First-principles data

crystal; symmetry; case; theory; remark; vertical emission energy if radiative (electron capture at charge +2) [eV]; vertical photoionization energy (electron release from charge +1) [eV]; vertical emission energy if radiative (hole capture at charge +1) [eV]; vertical photoionization energy (hole release from charge +2) [eV]
wurtzite GaN; P63mc; Cd on Ga's site next to a vacancy of Ga, net spin 2 μB at charge +2 and 1 μB at charge +1; DD-r2SCAN; "the same atoms are lower as another defect; such values missed their lab check"; 2.19; 3.58; 0.11; 1.50